Simulation summary

At the HSE06 level, rhombohedral OTi3 (space group R-3c) (at the lattice parameters of Zr3O) shows a density of states within about 0.2 eV of the Fermi energy of 0.428 states/eV per atom.
According to LDA, tetragonal HfIr2Sc (space group I4/mmm) has a density of states within about 0.2 eV of the Fermi energy of 0.497 states/eV per atom and a mean Fermi speed of 5.134 10⁵ m/s.
At the PBEsol level, Ca4AuZn (space group P4/mmm) shows a density of states within about 0.2 eV of the Fermi energy of 0.876 states/eV per atom, a VRH shear modulus G of 17.75 GPa, a modulus of elasticity (Hill average) of 44.46 GPa, a single-crystal elastic constant C11 of 59.26 GPa, a single-crystal elastic constant C12 of 18.69 GPa and a single-crystal elastic constant C13 of 18.03 GPa.
At the MS1 level, tetragonal CHfMo3N3 (space group P4mm) shows a density of states within about 0.2 eV of the Fermi energy of 0.469 states/eV per atom.
According to SCAN, rhombohedral Mg3Rh4Zr (space group R-3m) has a density of states within about 0.2 eV of the Fermi energy of 0.388 states/eV per atom.
According to r²SCAN, orthorhombic AgCu2 (space group Immm) (remark: doubtful: it relaxed to a cell whose proportions differ from the given one's by over 8%) has a density of states within about 0.2 eV of the Fermi energy of 0.269 states/eV per atom, a mean Fermi speed of 10.97 10⁵ m/s, a ħω_p (directional average) of 8.752 eV and an orientation-averaged ρλ product of 7.744 10⁻¹⁶ Ω m².
At the optB88-vdW level, monoclinic La2P4ScZr (space group P2/m) shows a density of states within about 0.2 eV of the Fermi energy of 0.243 states/eV per atom.
According to vdW-DF-C09, trigonal As2CaNi2Sc (space group P-3m1) (at the lattice parameters of CaYNi2As2) has a density of states within about 0.2 eV of the Fermi energy of 0.597 states/eV per atom.